Computed values

orthorhombic Ni2Co3Ru3 [Immm, no. 71], at the lattice parameters of Fe3Co3Ni2 | GGA-PBEsol | electronic DOS in a window of about ±0.2 eV centered on the Fermi energy 1.498 states/eV per atom | near-EF spin polarization -33.87 % | maximum atom-resolved spin moment 1.217 Bohr magnetons
hexagonal CrB [P6_3/mmc, no. 194] | vdW-DF-cx | electronic DOS in a window of about ±0.2 eV centered on the Fermi energy 0.680 states/eV per atom | mean magnitude of the group velocity on the Fermi surface 2.832 10⁵ m/s
MoTe2, two-dimensional crystal | GGA-PBEsol | electronic DOS in a window of about ±0.2 eV centered on the Fermi energy 0.260 states/eV per atom
cubic RuTiSr2O6 [Fm-3m, no. 225] | optB86b-vdW | electronic DOS in a window of about ±0.2 eV centered on the Fermi energy 0.293 states/eV per atom | near-EF spin polarization -50.20 % | maximum atom-resolved spin moment 1.343 Bohr magnetons
orthorhombic HgSbTe2 [Amm2, no. 38] | mBEEF | electronic DOS in a window of about ±0.2 eV centered on the Fermi energy 0.397 states/eV per atom | mean magnitude of the group velocity on the Fermi surface 8.475 10⁵ m/s
orthorhombic InGe2Te3 [Immm, no. 71], +1.5% equibiaxial strain in (001) | HISS+SOC | electronic DOS in a window of about ±0.2 eV centered on the Fermi energy 0.318 states/eV per atom
hexagonal ZnMg7 [P-6m2, no. 187], +1% [1-100] uniaxial strain, lateral dimensions fixed | rVV10 (remark: doubtful) | electronic DOS in a window of about ±0.2 eV centered on the Fermi energy 0.340 states/eV per atom
T′-CuLa2O4 [I4/mmm, no. 139], under +2.4% shear between [100] and [001] | r²SCAN | electronic DOS in a window of about ±0.2 eV centered on the Fermi energy 0.107 states/eV per atom | strain energy per atom 1.210 meV atom⁻¹ | shear component of the stress tensor 1.123 GPa
hexagonal Cu3Ni2Zr [P6/mmm, no. 191] | HSE (remark: doubtful: the average over energy may be far from the value at the Fermi level itself, and can even change the other way) | electronic DOS in a window of about ±0.2 eV centered on the Fermi energy 0.306 states/eV per atom
tetragonal Pt6FeCr [P4/mmm, no. 123], +1.6% equibiaxial strain in (110) | LDA (VWN) | electronic DOS in a window of about ±0.2 eV centered on the Fermi energy 1.361 states/eV per atom | near-EF spin polarization 26.71 % | maximum atom-resolved spin moment 3.282 Bohr magnetons
PtAl4Sn [P4/mmm] | BEEF-vdW | electronic DOS in a window of about ±0.2 eV centered on the Fermi energy 0.282 states/eV per atom
Ta2B [I4/mcm], +4.5% biaxial strain in the (001) plane | r2SCAN-L | electronic DOS in a window of about ±0.2 eV centered on the Fermi energy 0.519 states/eV per atom | strain energy per atom 78.55 meV atom⁻¹ | avg. in-plane stress (+ = tension) 19.91 GPa
Pd6SbTe2 [I4mm], -1% biaxial strain in the (001) plane | r2SCAN+rVV10 | electronic DOS in a window of about ±0.2 eV centered on the Fermi energy 0.557 states/eV per atom | strain energy per atom 1.788 meV atom⁻¹ | avg. in-plane stress (+ = tension) -1.055 GPa
FeCoSe [P-3m1] | LDA (VWN) | electronic DOS in a window of about ±0.2 eV centered on the Fermi energy 0.970 states/eV per atom | near-EF spin polarization -20.01 % | maximum atom-resolved spin moment 2.442 Bohr magnetons
La2Ni2Ag [Cmmm] | WC | electronic DOS in a window of about ±0.2 eV centered on the Fermi energy 0.787 states/eV per atom
tetragonal Y2P [P4/nmm, no. 129] | r²SCAN | electronic DOS in a window of about ±0.2 eV centered on the Fermi energy 0.649 states/eV per atom | Voigt–Reuss–Hill shear modulus 54.47 GPa | VRH Young's modulus 132.6 GPa | C11 135.8 GPa | C12 46.11 GPa | C13 38.12 GPa
rhombohedral NiCd6 [R-3, no. 148] | HSE | electronic DOS in a window of about ±0.2 eV centered on the Fermi energy 0.231 states/eV per atom | Voigt–Reuss–Hill shear modulus 10.05 GPa | VRH Young's modulus 28.72 GPa | C11 85.38 GPa | C12 57.15 GPa | C13 50.79 GPa
cubic Zn6Fe [Fm-3m, no. 225], +2% equibiaxial strain in (111) | EV93 | electronic DOS in a window of about ±0.2 eV centered on the Fermi energy 0.251 states/eV per atom | near-EF spin polarization 45.04 %
tetragonal Ni2AuCuCo [P4mm, no. 99], +0.8% equibiaxial strain in (001) | GGA-PBEsol | electronic DOS in a window of about ±0.2 eV centered on the Fermi energy 0.989 states/eV per atom | near-EF spin polarization -57.09 % | maximum atom-resolved spin moment 1.800 Bohr magnetons | strain energy per atom 0.592 meV atom⁻¹ | avg. in-plane stress (+ = tension) 0.856 GPa
Ca2Ag2GaSn3 [Cm], at 0.5 GPa | vdW-DF-cx | electronic DOS in a window of about ±0.2 eV centered on the Fermi energy 0.391 states/eV per atom
tetragonal Au6PtIn [I4/mmm, no. 139] | r²SCAN | electronic DOS in a window of about ±0.2 eV centered on the Fermi energy 0.284 states/eV per atom
monoclinic CuCsAs [C2/m, no. 12], (100) biaxial strain, ε∥ = -1.5%, ε⊥ = 0 | HSE | electronic DOS in a window of about ±0.2 eV centered on the Fermi energy 0.279 states/eV per atom
Ga3As2Sb [P-3m1] | r²SCAN | electronic DOS in a window of about ±0.2 eV centered on the Fermi energy 0.373 states/eV per atom
Ti2NbMoSi4 [Pmmm] | vdW-DF2 | electronic DOS in a window of about ±0.2 eV centered on the Fermi energy 0.556 states/eV per atom
trigonal WTa2S4Te2 [P3m1, no. 156] | DFT-LDA | electronic DOS in a window of about ±0.2 eV centered on the Fermi energy 0.699 states/eV per atom
orthorhombic CuInO [Cmme, no. 67], P = 7.5 GPa | GGA-PBEsol | electronic DOS in a window of about ±0.2 eV centered on the Fermi energy 0.146 states/eV per atom
monoclinic CrNb6 [C2/m, no. 12] | r²SCAN | electronic DOS in a window of about ±0.2 eV centered on the Fermi energy 1.206 states/eV per atom
cubic ZnAg4Hf [F-43m, no. 216], at the lattice parameters of HfLi4Zn | DFT-LDA | electronic DOS in a window of about ±0.2 eV centered on the Fermi energy 0.260 states/eV per atom
tetragonal Cd2SnS2Se [I4mm, no. 107], +1.5% equibiaxial strain in (110) | HSE | electronic DOS in a window of about ±0.2 eV centered on the Fermi energy 0.085 states/eV per atom
tetragonal InLaMg2Si [I4mm, no. 107] | SCAN | electronic DOS in a window of about ±0.2 eV centered on the Fermi energy 0.550 states/eV per atom
tetragonal In4Ir5Hf [P4/mmm, no. 123] | GGA-PBEsol | electronic DOS in a window of about ±0.2 eV centered on the Fermi energy 0.301 states/eV per atom
rhombohedral Zr4N3 [R3m, no. 160], -0.8% equibiaxial strain in (0001) | DFT-LDA (remark: doubtful: the average over energy may be far from the value at the Fermi level itself, and can even change the other way) | electronic DOS in a window of about ±0.2 eV centered on the Fermi energy 0.613 states/eV per atom